First-principles data

Q: What does r²SCAN give for LaPt4Au (F-43m)?
A: The bulk modulus B0 is 176 GPa.